First-principles data

When SnMnSr in P4/nmm, no. 129 (at a temperature of 300 K) is calculated with r2SCAN meta-GGA, the median MFP of heat-carrying phonons is 27 nm, the median group velocity of heat-carrying phonons is 1.9 km/s and the median relaxation time of heat-carrying phonons is 14 ps.
We ran r2SCAN meta-GGA on CuAlO5As in P21/c, no. 14 (at a temperature of 300 K) and found that its median MFP of heat-carrying phonons is 76 nm, its median group velocity of heat-carrying phonons is 2.7 km/s and its median relaxation time of heat-carrying phonons is 21 ps.
When Pt3Mg2O8 in C2/m, no. 12 (at a temperature of 600 K) is calculated with r2SCAN meta-GGA, the median MFP of heat-carrying phonons is 48 nm, the median group velocity of heat-carrying phonons is 2.9 km/s and the median relaxation time of heat-carrying phonons is 13 ps.
When Cu2CdIn2Se5 in Cm (at 300 K) is calculated with r2SCAN+rVV10, the median MFP of heat-carrying phonons is 150 nm, the median group velocity of heat-carrying phonons is 2.0 km/s and the median relaxation time of heat-carrying phonons is 70 ps.
When Lu2GeO5 in P21/c, no. 14 (at a temperature of 600 K) is calculated with r2SCAN meta-GGA, the median MFP of heat-carrying phonons is 18 nm, the median group velocity of heat-carrying phonons is 2.6 km/s and the median relaxation time of heat-carrying phonons is 6.4 ps.
When ScSiTe3 in P-31m, no. 162 (at a temperature of 600 K) is calculated with r2SCAN+rVV10, the median MFP of heat-carrying phonons is 31 nm, the median group velocity of heat-carrying phonons is 1.9 km/s and the median relaxation time of heat-carrying phonons is 14 ps.
When Sc2CuB4O10 in P21/c, no. 14 (at a temperature of 600 K) is calculated with r2SCAN meta-GGA, the median MFP of heat-carrying phonons is 13 nm, the median group velocity of heat-carrying phonons is 4.3 km/s and the median relaxation time of heat-carrying phonons is 3.0 ps.
We ran r2SCAN meta-GGA on scheelite-type BiLiF4 (at a temperature of 300 K) and found that its median MFP of heat-carrying phonons is 22 nm, its median group velocity of heat-carrying phonons is 2.0 km/s and its median relaxation time of heat-carrying phonons is 8.9 ps.
When Rb2P2S6 in Immm, no. 71 (at a temperature of 300 K) is calculated with r2SCAN+rVV10, the median MFP of heat-carrying phonons is 8.5 nm, the median group velocity of heat-carrying phonons is 2.0 km/s and the median relaxation time of heat-carrying phonons is 4.0 ps.
We ran r2SCAN+rVV10 on VIn2Te4 in P-3m1, no. 164 (at a temperature of 600 K) and found that its median MFP of heat-carrying phonons is 28 nm, its median group velocity of heat-carrying phonons is 1.6 km/s and its median relaxation time of heat-carrying phonons is 18 ps.
When beta-hafnium nitride iodide (at a temperature of 600 K) is calculated with r2SCAN+rVV10, the median MFP of heat-carrying phonons is 23 nm, the median group velocity of heat-carrying phonons is 2.3 km/s and the median relaxation time of heat-carrying phonons is 9.3 ps.
When USr2Cs3Se6 in C2/m, no. 12 (at a temperature of 600 K) is calculated with r2SCAN+rVV10, the median MFP of heat-carrying phonons is 11 nm, the median group velocity of heat-carrying phonons is 1.6 km/s and the median relaxation time of heat-carrying phonons is 6.2 ps.